{"compound": "reaction AlCpI2* → AlI2* + (Cp)* on Al/Sc-terminated Al3Sc(111)", "method": "harmonic transition-state theory on optB88-vdW//rev-vdW-DF2", "remark": "the same calculation in rev-vdW-DF2 missed its lab check on barriers", "log10 of the forward rate constant in s⁻¹ (200 °C)": 10.1, "log10 of the forward rate constant in s⁻¹ (300 °C)": 10.5, "log10 of the forward rate constant in s⁻¹ (400 °C)": 10.9, "log10 of the backward rate constant in s⁻¹ (300 °C, per site at unit coverages)": 7.2, "log10 of the reaction probability per collision from the gas (300 °C)": 0.0}
{"compound": "monoclinic gallium oxide", "system": "Ge dopant on a Ga site next to a missing O atom, charge +1, on the O site with 3 Ga at 1.84 to 1.94 Å and the Ga site with 4 O at 1.84 to 1.87 Å, atom: O with 1 Ge at 1.84 Å and 2 Ga at 1.88 to 2.00 Å, 1.8 Å from the defect", "method": "PBEsol ΔSCF on r2SCAN geometries", "remark": "such values missed their lab check", "core-level O 1s binding-energy shift (relative to the same site in the perfect crystal) [eV]": 0.49, "core-level O 1s binding-energy shift (relative to the mean over O's sites in the perfect crystal) [eV]": 0.60}
{"compound": "F-doped InGaZnO4 (R3m, 2.78% of O sites substituted, 1.4×10²¹ cm⁻³)", "system": "crystal with Ga and Zn in separate layers, periodic array of neutral dopants, site beside 1 Ga and 3 Zn, at the undoped r2SCAN lattice, site symmetry m, no spin-orbit coupling", "method": "TASK on r2SCAN geometries", "remark": "not checked against measurements; another form is close in energy, and other methods may prefer it", "Fermi level above the conduction band edge (undoped host with as many electrons in rigid bands) [eV]": 1.249, "density of states at the Fermi level (undoped host with as many electrons in rigid bands) [per eV per cm³]": 2.1e+21}
{"compound": "amorphous In-Ga-Zn-O (In:Ga:Zn = 5:1:6)", "system": "Zn atom (bonded to 5 O; 3.86 Å from the defect) at an O vacancy (charge +2; the missing O was bonded to 2 In and 2 Zn; nearest metals In at 2.2 Å, Zn at 2.2 Å, Zn at 2.2 Å, In at 2.3 Å and Zn at 3.6 Å)", "method": "DFT-r2SCAN", "remark": "such values missed their lab check; a learned potential made the glass; includes a lasting rearrangement of the glass", "quadrupole coupling C_Q of ⁶⁷Zn [MHz]": -21.0, "field-gradient asymmetry η": 0.71}
{"compound": "amorphous InGaZnO4 of low density (4.75 g/cm³)", "system": "Zn atom (bonded to 4 O at 1.92 to 2.07 Å), defect-free, quenched sample 4", "method": "HSE06 on r2SCAN geometries", "remark": "such values missed their lab check; a learned potential made the glass", "quadrupole coupling C_Q of ⁶⁷Zn [MHz]": 33.3}
{"compound": "c-boron nitride", "system": "Zn in an interstitial position, +2 charge state, 1 × 10²⁰ defects per cm³, at 300 K within the relaxation time approximation, excluding scattering by free carriers", "method": "PBEsol (partly with r2SCAN force constants) + T-matrix and Boltzmann transport", "remark": "the same calculation in r2SCAN missed its lab check on dopants that give free carriers; the defect's scattering is probably a little low; from a small supercell, whose images affect the defect strongly", "phonon frequency (below which 50% of the heat is carried) [THz]": 9.6, "phonon mean free path (below which 50% of the heat is carried) [nm]": 97}
{"compound": "electron-impact ion-pair formation from gas-phase InH2(NiPr2) yielding InH2⁻ and rearranged NiPr2⁺", "method": "ωB97M-V//ωB97X-D3(BJ)", "remark": "not checked against measurements", "thermochemical threshold energy at 0 K [eV]": 6.42}
{"compound": "a-GaZnO (Ga:Zn = 1:5)", "system": "O atom (bonded to 3 Zn; 3.74 Å from the defect) at an O vacancy (charge +2; the missing O was bonded to 4 Zn; nearest metals Zn at 2.3 Å, Zn at 2.7 Å, Zn at 2.8 Å, Zn at 3.4 Å and Zn at 3.7 Å)", "method": "HSE06 on r2SCAN geometries", "remark": "such values missed their lab check; a learned potential made the glass", "quadrupole coupling C_Q of ¹⁷O [MHz]": 4.10}
{"compound": "gas-phase reaction Hf(NMe2)(OH)3 → Hf(NMe2)(OH)2 + OH", "method": "a collision-limit estimate on CCSD(T)//PBE0-D3(BJ)", "remark": "not checked against measurements", "log10 of an upper bound on the high-pressure rate constant in s⁻¹ (200 °C)": -42.9, "log10 of an upper bound on the high-pressure rate constant in s⁻¹ (300 °C)": -32.5, "log10 of an upper bound on the high-pressure rate constant in s⁻¹ (400 °C)": -25.2}
{"compound": "the reaction AlH(CH3)Cl* → AlH(CH3)* + Cl* on Al/Co-terminated CoAl(110)", "method": "harmonic transition-state theory on RPBE//rev-vdW-DF2", "log10 of the forward rate constant in s⁻¹ (200 °C)": 11.3, "log10 of the forward rate constant in s⁻¹ (300 °C)": 11.5, "log10 of the forward rate constant in s⁻¹ (400 °C)": 11.7, "log10 of the backward rate constant in s⁻¹ (300 °C, per site at unit coverages)": 9.6, "log10 of the reaction probability per collision from the gas (300 °C)": 0.0}
{"compound": "Ag (silver)", "space_group": "Fm-3m", "system": "substitutional Ga on the Ag site at the (111) intrinsic stacking fault", "method": "r2SCAN (VASP)", "Bader charge of Ga (on the site nearest the fault plane) [e]": 0.3, "shortest Ga-Ag distance (on the site nearest the fault plane) [Å]": 2.886, "displacement of Ga off its site (on the site nearest the fault plane) [Å]": 0.00, "Bader charge of Ga (far from the fault) [e]": 0.3, "shortest Ga-Ag distance (far from the fault) [Å]": 2.888, "displacement of Ga off its site (far from the fault) [Å]": 0.00}
{"compound": "Si(111) surface with its remaining dangling bonds terminated by H", "system": "reaction Si2H6(g) → Si2H5* + H* (dissociative adsorption) at two neighbouring top atoms (bare Si and bare Si), lateral cell area of 1.15 nm²", "method": "transition-state theory on HSE06-D3(BJ)//r2SCAN+rVV10", "remark": "r2SCAN+rVV10 missed its lab check on barriers; the saddle may be that of another motion", "log10 of the rate constant of crossing the barrier in s⁻¹ (from the adsorbed state, 800 °C)": 11.6, "log10 of the rate constant of crossing the barrier in s⁻¹ (from the adsorbed state, 1000 °C)": 11.7}
{"compound": "O-site N in amorphous In-Ga mixed oxide ([In]:[Ga] = 2:1)", "system": "original local environment of the O site: 2 Ga at 1.85 and 2.23 Å, 2 In at 2.17 and 2.18 Å", "method": "DFT-r2SCAN", "remark": "a learned potential made the glass; not checked against measurements, and a related check on crystals missed; a single hole may be bound too weakly; one site in one model", "transition level below conduction band (+1/0) [eV]": 0.42, "transition level below conduction band (0/-1) [eV]": 0.54, "transition level above valence band (+1/0) [eV]": 0.93, "transition level above valence band (0/-1) [eV]": 0.82}
{"compound": "clean (0001) surface of ruthenium", "system": "reaction Hf(OtBu)4 → C16H35HfO4* + H* (by C-H scission; Hf(OtBu)4 = tetrakis(tert-butoxo)hafnium) at a full inhibitor layer of trimethoxy(propyl)silane (bound by Si(nPr)(OMe)3 → SiC6H15O3* + ½ H2; 1.9 per nm²), slab cell with a surface area of 1.57 nm²", "method": "rev-vdW-DF2//r2SCAN+rVV10", "remark": "not checked against measurements; the inhibitors move aside, over an unknown barrier", "reaction energy (from the separated reactants to the adsorbed products) [eV]": 0.15}
{"compound": "clean β-Si3N4(0001) slab", "system": "surface Si atom (bonded to 3 N, and to N of the adsorbate; 0.2 Å below the adsorbate-free surface's top heavy atom; one of 2 alike) beside the adsorbed product of the step Hf(NEtMe)4 → Hf(NEtMe)3* + NEtMe*, θ = 0.67 nm⁻²", "method": "PBEsol ΔSCF on r2SCAN+rVV10 geometries", "remark": "its lab check passed, but had no case like this; the surface is metastable, as it has a lower form; the product may have lower forms", "core-level Si 2p3/2 binding energy (from the vacuum level of the adsorbate-free surface, calibrated to one measured line) [eV]": 107.16, "core-level Si 2p3/2 binding-energy shift (relative to the substrate's own line) [eV]": 0.44}
{"compound": "W", "space_group": "Im-3m", "system": "free-standing 0.6 nm diameter [110] nanowire, 8 atoms per repeat", "method": "RPBE on rescaled r2SCAN geometries", "remark": "not checked against measurements", "excess energy over the bulk crystal (0 K) [eV/atom]": 2.189, "excess energy per nominal surface area (0 K) [J/m²]": 3.25}